Calculated properties

PdNiSi2(010) [Pmc21] (5.8 Å film) was studied in SevenNet-l3i5 (machine-learned potential), where its specific surface energy equals 1.80 J m-2.
Within PBE, In2GaAl3P5N [P31m] is found to have a harmonic mean of the directional hole effective masses of 0.269 m_0 and an enthalpy of mixing ΔH_mix from the P31m end members In2GaAl3N6 and In2GaAl3P6 of 65.52 meV/atom.
Within SCAN, rock-salt hafnium carbide [Fm-3m] is found to have a mean atomic volume of 12.3 Å³/atom.
An ultrathin sheet of HfGeSe3S was studied in LDA, where its WF equals 6.21 eV.